| compound | symmetry | case | experiment | method | remark | result |
|---|---|---|---|---|---|---|
| HfTe2 | - | atomically thin sheet | - | MS2 | - | density of states within about 0.2 eV of the Fermi energy 0.271 states/eV per atom |
| rhombohedral Pd3Zn | R-3m | - | - | PBEsol | - | density of states within about 0.2 eV of the Fermi energy 0.757 states/eV per atom; Fermi-surface average of vF 4.149 10⁵ m/s |
| TaNb2P3 | P-6m2 | - | - | PBEsol | doubtful | density of states within about 0.2 eV of the Fermi energy 0.210 states/eV per atom |
| GeC | Pmma | - | - | r2SCAN | - | density of states within about 0.2 eV of the Fermi energy 0.188 states/eV per atom |
| tetragonal Bi4Sn | I4/mmm | - | - | PBE | doubtful: the k-mesh, or the interpolation on it, may be too coarse | density of states within about 0.2 eV of the Fermi energy 0.615 states/eV per atom |
| hexagonal SiSe2 | P6_3/mmc | - | - | PBE+D3(BJ) | doubtful | density of states within about 0.2 eV of the Fermi energy 0.412 states/eV per atom |
| LiPd | P-6m2 | - | - | PBE+D2 | - | density of states within about 0.2 eV of the Fermi energy 0.295 states/eV per atom; Fermi-surface average of vF 7.759 10⁵ m/s |
| orthorhombic RuVO4 | Cmmm | same cell size and shape as RuNbO4 | - | AM05 | - | density of states within about 0.2 eV of the Fermi energy 0.903 states/eV per atom; DOS spin polarization near EF 35.14 %; maximum local spin moment 0.631 Bohr magnetons |
| antiperovskite MnFe3N | - | -3% [110] uniaxial strain, lateral dimensions fixed | - | LDA | - | density of states within about 0.2 eV of the Fermi energy 1.404 states/eV per atom; DOS spin polarization near EF -15.70 %; maximum local spin moment 3.587 Bohr magnetons |
| tetragonal CuCdS2 | P-4m2 | under an applied pressure of 2 GPa | - | LDA | - | density of states within about 0.2 eV of the Fermi energy 0.749 states/eV per atom; Fermi-surface average of vF 3.118 10⁵ m/s |
| La2CoAlO6 | P4/mmm | +2% biaxial strain in the (100) plane, other dimensions held | - | PBE | doubtful | density of states within about 0.2 eV of the Fermi energy 0.234 states/eV per atom |
| BaPd2PAs | P4/mmm | +1% biaxial strain in the (001) plane | - | LDA | doubtful | density of states within about 0.2 eV of the Fermi energy 0.394 states/eV per atom |
| orthorhombic Sr2GaMnO5F | Pmmm | shear strain of +3% between the [100] and [001] directions | - | r2SCAN | not the ground state; doubtful | density of states within about 0.2 eV of the Fermi energy 0.041 states/eV per atom; DOS spin polarization near EF -13.52 % |
| orthorhombic CoFe | Amm2 | -1.5% [001] uniaxial strain, lateral dimensions fixed | unstrained CoFe (Pm-3m): ordered moment 2.9 μB (for Fe, ordered alloy, neutron diffraction and magnetometer) | PBE | - | density of states within about 0.2 eV of the Fermi energy 0.896 states/eV per atom; DOS spin polarization near EF -63.10 %; maximum local spin moment 2.665 Bohr magnetons; σ (uniaxial, tension positive) -5.222 GPa |
| rutile MoO2 | P42/mnm | - | - | PBEsol | - | density of states within about 0.2 eV of the Fermi energy 0.326 states/eV per atom |
| HfTaNbC3 | P3m1 | - | - | vdW-DF | - | density of states within about 0.2 eV of the Fermi energy 0.277 states/eV per atom |